Within LAK on r2SCAN geometries, an In atom (neighbours O at 2.07, 2.13, 2.19, 2.20, 2.20 and 2.45 Å; nearest metal Zn at 2.93 Å; 4.3 Å from the defect) at interstitial H (charge 0; as H on metal; nearest metals Zn at 1.8 Å, Zn at 2.0 Å, In at 2.3 Å, Ga at 2.7 Å and Ga at 3.1 Å) in InGaZnO4 quenched into the amorphous state at 270 K ps⁻¹ (remark: a learned potential made the glass; the isotropic part lacks core polarization; this form is never the stable one in HSE06) is found to have an isotropic ¹¹⁵In hyperfine coupling of -58.0 MHz, a principal ¹¹⁵In hyperfine value (smallest in size) of -53.2 MHz, a principal ¹¹⁵In hyperfine value (middle in size) of -60.0 MHz and a principal ¹¹⁵In hyperfine value (largest in size) of -60.8 MHz.